Calculated properties

- low-density a-InGaZnO4 (ρ = 5.53 g/cm³), O atom (bonded to 2 Ga and 1 Zn; 2.57 Å from the defect) at interstitial H (charge -1; as H on metal; nearest metals Zn at 1.6 Å, Ga at 2.0 Å, Zn at 3.0 Å, Zn at 3.1 Å and In at 3.2 Å): LAK on r2SCAN geometries (remark: such values missed their lab check; a learned potential made the glass; usually not the lowest form at this charge) ¹⁷O QCC (C_Q) 5.23 MHz